uncovered (111) face of CoSi₂ with a terminal silicon–cobalt–silicon trilayer, surface Co atom (bonded to 7 Si, and to O of the adsorbate; 0.6 Å below the adsorbate-free surface's top heavy atom) beside reacted H2O2 (split into OH (on Si) and OH (on Co and Si)), 0.91 nm⁻² coverage | r2SCAN ΔSCF on r2SCAN+rVV10 geometries (remark: its lab check passed, but had no case like this; other products may be lower) | core-level Co 2p3/2 binding-energy shift (relative to the substrate's own line): -0.30 eV | initial-state part of the Co 2p3/2 shift (relative to the substrate's own line): -0.14 eV | final-state (screening) part of the Co 2p3/2 shift (relative to the substrate's own line): -0.16 eV
rutile TiO₂ with 2.6 substitutions per nm² (2 Br for one O) on its originally clean (110) facet, reaction O(surface) + 2 HBr(g) → 2 Br(surface) + H2O(g), surface unit cell of 1.15 nm² | RPA@PBEsol//r2SCAN+rVV10 (remark: not checked against measurements; a rebuilt layer, which a real surface needn't reach; sensitive to the slab's thickness) | mean reaction energy (from zero up to this coverage): -0.93 eV
β-Si₃N₄(0001) with 6.0 NH₂/nm² and 6.0 NH/nm², band of the scissor of NH2 bonded to Si (one mode per cell) at the reacting site after the step N-H* + SiMe3Cl → N-SiMe2Cl* + CH4, 1.5 nm² supercell | rev-vdW-DF2 (remark: not checked against measurements; the product may have lower forms) | infrared intensity (per cell, field normal to the surface): 17 km/mol
polar o-phase (Pca21) HfO₂ (010) film with 6 layers of metal ions and vacuum on both sides, polar c axis, coverage of 2 H₂O per 26 Å² on each face | PBEsol on r2SCAN+rVV10 geometries (remark: the same calculation in r2SCAN+rVV10 missed its lab check) | surface energy (mean of both faces, relative to the crystal and free H2O at 0 K): -0.20 J/m² | energy change from the bare film (per H2O taken up, negative if favorable): -1.736 eV
B substituting for Si at the Σ5 (210)[001] symmetric tilt grain boundary in fluorite NiSi2, most stable site, one solute atom per 1.30 nm² | DFT-r2SCAN | shortest B-Si distance from the solute: 2.00 Å | shortest B-Ni distance from the solute: 2.25 Å | Bader charge of the B solute: -1.83 e | Voronoi volume of the B solute: 12.3 Å³
H diffusion along the Σ9 (114)[1-10] symmetric tilt grain boundary in bcc Mo | DFT-r2SCAN (remark: this method missed its lab check) | migration barrier of the interstitial H (along [1-10]): 0.27 eV | migration barrier of the interstitial H (along [22-1]): 0.99 eV
one Pt atom on free-standing monolayer h-BN with a six-atom hole (one ring) whose 6 rim atoms each carry one H | r2SCAN+rVV10 (remark: not checked against measurements; a trap on the path costs more to leave; the highest hop lies on one face, not in the crossing) | barrier to pass through the sheet from where it lands: 0.57 eV
amorphous phase of In-Ga-Zn-O with 2:3:1 cation stoichiometry, O atom (bonded to 2 In and 1 Ga; 2.56 Å from the defect) at an O vacancy holding one H (charge +1; as H on metal; the missing O was bonded to 1 In and 2 Ga; nearest metals Ga at 2.0 Å, In at 2.0 Å, Ga at 2.4 Å, Ga at 3.5 Å and Zn at 3.5 Å) | DFT-r2SCAN (remark: not checked against measurements; a learned potential made the glass; without the cell's charged background, about 0.2 eV higher per unit of positive charge; with the core hole its sign may differ) | initial-state O 1s binding-energy shift (relative to its element's mean in the defect-free film): -0.47 eV | initial-state O 1s binding-energy shift (relative to the same atom without the defect): 0.20 eV
the reaction iPr-amd* → CH3CH(CH2)NC(CH3)NCH(CH3)CH3* + H* on Al/Co-terminated CoAl(110), iPr-amd: N,N'-diisopropylacetamidinate | RPBE//rev-vdW-DF2 (remark: the program warned about an electronic state) | activation barrier from the adsorbed reactant: 0.43 eV
m-ZrO₂, pair made of C replacing O and a H interstitial, charge 0, spin 1/2, on the O site with 3 Zr at a mean 2.09 Å, about C1 symmetry, nucleus: O with 4 Zr at 2.17 to 2.31 Å, 2.91 Å from the atom with the most spin | DD-PBE0 on HSE06 geometries (remark: this charge is never the stable one) | isotropic ¹⁷O hyperfine coupling a: -9.18 MHz | axial ¹⁷O hyperfine coupling b (A∥ = a + 2b): -3.20 MHz | net spin on the atom (in its Voronoi cell): 0.022 electrons
polar o-HfO₂ with 25% of the cations replaced by Ce, σ = 0, single SQS configuration, Hf₂₄Ce₈O₆₄ | DFT-HSE06 | mean static permittivity (at fixed strain): 26.8 | static permittivity along the long axis a (at fixed strain): 22.2 | static permittivity along b (at fixed strain): 27.1 | static permittivity along the polar axis c (at fixed strain): 31.0
gas-phase dissociative ionization e⁻ + SnEt2 → SnEt + C2H5⁺ + 2 e⁻ | ωB97M-V//ωB97X-D3(BJ) (remark: not checked against measurements) | thermochemical threshold energy at 0 K: 10.14 eV